Computed values

When AlGa3In2P6 (space group Cm, monoclinic) (+1.5% strain applied along the [010] axis) is calculated with PBEsol, the first-shell In bond distance (max.) is 2.543 Å and the strain averaged over the two transverse directions is -0.366 %.